According to r²SCAN, Br8 F1 N1 Tl12 [P4/m, no. 83] has a computed band gap of 1.27 eV.